DFT (PBEsol) gives zinc-site magnesium in La$_2$PdZn [P2$_1$/m] (1-in-8 replacement) a density of states within about 0.4 eV of the Fermi level of 0.984 states/eV per atom.
DFT (PBEsol) gives Zr$_3$Ti$_2$Ag [P4/mmm] a density of states within about 0.4 eV of the Fermi level of 1.116 states/eV per atom.
MS-B86bl gives Hf$_6$MnP$_2$ [P$\bar{6}$2m] a density of states within about 0.4 eV of the Fermi level of 0.749 states/eV per atom, a spin polarisation near the Fermi level of 1.60 % and a largest spin moment on one atom of 1.267 μB.
r2SCAN-L predicts that a neutral phosphorus vacancy (3-fold site) in Sc$_2$Ni$_{12}$P$_7$ [P$\bar{6}$] (42-atom supercell) has a density of states within about 0.4 eV of the Fermi level of 0.572 states/eV per atom.
EV93 predicts that W substituting for Pa in PaP2 [P4/nmm] (1 in 8) has a density of states within about 0.4 eV of the Fermi level of 0.880 states/eV per atom.
DFT (PBEsol) predicts that a neutral native nitrogen interstitial in Zr$_4$N$_3$ [I4/mmm] (35-atom supercell) has a density of states within about 0.4 eV of the Fermi level of 0.406 states/eV per atom.
DFT (PBEsol) predicts that tin-site indium (site 3 of 5) in Sn$_5$Ge$_9$ [Imm2] (1-in-10 replacement) has a density of states within about 0.4 eV of the Fermi level of 0.161 states/eV per atom.
DFT (PBEsol) gives a neutral carbon vacancy (next to 3 Hf and 3 Ti) in HfTi$_4$Al$_2$C$_3$ [R$\bar{3}$m] (40-atom supercell) a density of states within about 0.4 eV of the Fermi level of 0.403 states/eV per atom.
r2SCAN-L gives a neutral antimony vacancy in Sc$_{10}$Sn$_3$Sb$_3$ [P$\bar{6}$2m] (32-atom supercell) a density of states within about 0.4 eV of the Fermi level of 0.936 states/eV per atom.
DFT-LDA gives KU$_2$Se$_6$ [Immm] a density of states within about 0.4 eV of the Fermi level of 1.387 states/eV per atom, a spin polarisation near the Fermi level of 82.48 % and a largest spin moment on one atom of 1.792 μB.
HSE12 predicts that Ba2RhCu2 [R-3m] has a density of states within about 0.4 eV of the Fermi level of 0.515 states/eV per atom.
DFT (r2SCAN) gives Y4BSe2S [Cmmm] a density of states within about 0.4 eV of the Fermi level of 0.270 states/eV per atom, a shear modulus (Hill average) of 55.51 GPa, a Young's modulus (Hill average) of 136.0 GPa, an energy of mixing from Y4BSe3 and Y4BS3 in the Cmmm structure of 44.71 meV/atom, a Poisson's ratio (Hill average) of 0.225 and a longitudinal speed of sound in a polycrystal of 5.517 km/s.